First-principles data

amorphous Fe–Y–B (60 at.% Fe, 8 at.% Y and 32 at.% B) | r²SCAN (remark: a learned potential made the glass) | density 6.579 g/cc | ⟨CN⟩ 11.5 | bond length (mean) 2.476 angstrom | formation energy E_f -0.0535 eV per atom
amorphous Ag–Sb–Te–Se (5 at.% Ag, 25 at.% Sb, 20 at.% Te and 50 at.% Se) | r²SCAN+rVV10 (remark: a learned potential made the glass) | density 5.442 g/cc | Young's modulus E 20.9 GPa | bond length (mean) 2.678 angstrom | formation energy E_f -0.0739 eV per atom
amorphous As–P–S (40 at.% As, 15 at.% P and 45 at.% S) | r²SCAN with HSE06's shift (remark: a learned potential made the glass; this method failed a lab check: Tauc gap, between like materials) | calculated Eg (Tauc) 1.65 eV
amorphous Ge–As–Te–Se (5 at.% Ge, 45 at.% As, 30 at.% Te and 20 at.% Se) | r²SCAN (remark: a learned potential made the glass) | static dielectric constant 17.1
amorphous Ga–Ge–S (15 at.% Ga, 16 at.% Ge and 69 at.% S) | r²SCAN+D3 (remark: a learned potential made the glass) | calculated band gap (tail states excluded) 2.03 eV
amorphous GeTeS (atomic ratio Ge:Te:S = 25:50:25) | r²SCAN (remark: a learned potential made the glass) | static dielectric constant 17.0
amorphous Si-Al-O-N (cation ratio Si:Al = 64:36, N/(N+O) = 0.35) | r²SCAN (remark: a learned potential made the glass) | static dielectric constant 7.32
amorphous Si–N–O (43 at.% Si, 50 at.% N and 7 at.% O, ρ = 3.077 g/cm³) | r²SCAN with HSE06's shift (remark: a learned potential made the glass; this method failed a lab check: refractive index) | n(633 nm) 2.117
amorphous Ge–Sb–S (44 at.% Ge, 26 at.% Sb and 30 at.% S) | r²SCAN+rVV10 (remark: a learned potential made the glass) | density 4.695 g/cc | Young's modulus E 42.0 GPa | ⟨CN⟩ 3.21 | bond length (mean) 2.525 angstrom | formation energy E_f -0.0231 eV per atom
amorphous Ge–Te–S (25 at.% Ge, 55 at.% Te and 20 at.% S) | r²SCAN with HSE06's shift (remark: a learned potential made the glass) | n(1550 nm) 3.703
amorphous Ca–Zr–Mg–P (70 at.% Ca, 20 at.% Zr, 5 at.% Mg and 5 at.% P) | r²SCAN (remark: a learned potential made the glass) | density 2.242 g/cc | ⟨CN⟩ 12.1 | bond length (mean) 3.692 angstrom | formation energy E_f 0.00160 eV per atom
amorphous P–Te–Se (5 at.% P, 13 at.% Te and 82 at.% Se) | r²SCAN+rVV10 (remark: a learned potential made the glass) | density 4.383 g/cc | Young's modulus E 12.5 GPa | ⟨CN⟩ 2.09 | bond length (mean) 2.413 angstrom | formation energy E_f 0.0864 eV per atom
amorphous BN (atomic ratio B:N = 50:50, ρ = 2.735 g/cm³) | r²SCAN+rVV10 (remark: a learned potential made the glass) | Young's modulus E 342 GPa | ⟨CN⟩ 3.28 | bond length (mean) 1.486 angstrom | formation energy E_f -0.969 eV per atom | pressure (−Tr(σ)/3) 4.2 GPa
amorphous Zn79Ga16Hf5 oxide | r²SCAN (remark: a learned potential made the glass) | static dielectric constant 12.9
amorphous Ge–Sb–Se (7 at.% Ge, 35 at.% Sb and 58 at.% Se) | r²SCAN (remark: a learned potential made the glass) | static dielectric constant 23.9
amorphous Ge13P10S40Te37 | r²SCAN with HSE06's shift (remark: a learned potential made the glass) | n(1550 nm) 3.023
amorphous Ag–Ge–S (24 at.% Ag, 24 at.% Ge and 52 at.% S) | r²SCAN with HSE06's shift (remark: a learned potential made the glass; this method failed a lab check: Tauc gap, between like materials) | calculated Eg (Tauc) 1.88 eV
amorphous Ti71Pb20Nb9 oxide | r²SCAN with HSE06's shift (remark: a learned potential made the glass) | calculated Eg (Tauc) 3.77 eV | n(633 nm) 2.401
amorphous Ge50Si10Se40 | r²SCAN with HSE06's shift (remark: a learned potential made the glass; this method failed a lab check: Tauc gap, between like materials) | calculated Eg (Tauc) 0.764 eV
amorphous Ni–Au–P (72 at.% Ni, 10 at.% Au and 18 at.% P) | r²SCAN (remark: a learned potential made the glass) | density 9.673 g/cc | ⟨CN⟩ 11.7 | bond length (mean) 2.502 angstrom | formation energy E_f -0.197 eV per atom
amorphous Al45Si30Y25 oxide | r²SCAN+rVV10 (remark: a learned potential made the glass) | density 3.466 g/cc | Young's modulus E 103 GPa | average coordination number of the cations 4.85 | bond length (mean) 1.939 angstrom | formation energy E_f -3.31 eV per atom
amorphous Co–Ni–B (68 at.% Co, 11 at.% Ni and 21 at.% B) | r²SCAN (remark: a learned potential made the glass) | density 8.356 g/cc | ⟨CN⟩ 12.0 | bond length (mean) 2.393 angstrom | formation energy E_f 0.0361 eV per atom
amorphous Si58Mg27B15 oxide | r²SCAN+rVV10 (remark: a learned potential made the glass) | density 2.458 g/cc | Young's modulus E 70.5 GPa | average coordination number of the cations 4.06 | bond length (mean) 1.724 angstrom | formation energy E_f -2.90 eV per atom
amorphous ZrPbOx (Zr:Pb = 53:47) | r²SCAN+rVV10 (remark: a learned potential made the glass) | density 6.666 g/cc | Young's modulus E 56.7 GPa | average coordination number of the cations 5.30 | bond length (mean) 2.224 angstrom | formation energy E_f -2.71 eV per atom
amorphous Si53N40O7 at 2.881 g/cm³ | r²SCAN (remark: a learned potential made the glass) | static dielectric constant 11.2
amorphous BYZrSiOx (B:Y:Zr:Si = 30:26:24:20) | r²SCAN (remark: a learned potential made the glass) | static dielectric constant 12.2
amorphous Si70Al15B15 oxide | r²SCAN with HSE06's shift (remark: a learned potential made the glass) | calculated Eg (Tauc) 7.28 eV | n(633 nm) 1.476
amorphous Ge–Te–Se (18 at.% Ge, 34 at.% Te and 48 at.% Se) | r²SCAN with HSE06's shift (remark: a learned potential made the glass) | n(1550 nm) 3.063
amorphous Si-B-O-N (cation ratio Si:B = 56:44, N/(N+O) = 0.48) | r²SCAN+rVV10 (remark: a learned potential made the glass) | density 2.395 g/cc | Young's modulus E 117 GPa | average coordination number of the cations 3.55 | bond length (mean) 1.590 angstrom | formation energy E_f -1.82 eV per atom
amorphous La-Si-Ta-O-N (cation ratio La:Si:Ta = 40:35:25, N/(N+O) = 0.4) | HSE (remark: a learned potential made the glass) | calculated band gap including tail states 3.60 eV
amorphous Ge18Te67.2Se14.8 | HSE (remark: a learned potential made the glass) | calculated band gap (tail states excluded) 1.40 eV
amorphous Hf42Ti35La18Si5 oxide | r²SCAN+rVV10 (remark: a learned potential made the glass) | density 6.677 g/cc | Young's modulus E 111 GPa | average coordination number of the cations 6.16 | bond length (mean) 2.132 angstrom | formation energy E_f -3.57 eV per atom